Simulation summary

Calculations on C6H7ClO4S [P212121] with r2SCAN+rVV10 yield an E_above_hull of 290 meV/atom, a cohesive energy Ec of 4.54 eV atom⁻¹ and a ρ of 1.82 g cm⁻³.